Simulation summary

InAl2P3 (Cmc2_1), wavelength: 213, thickness: 1200, diameter: 40, bias: 3, gap: HSE06, bands: semilocal by AMSET (on r²SCAN's bands) → mobility of electrons in the photodiode 228.0 cm²/(V s), mobility of holes in the photodiode 62.8 cm²/(V s)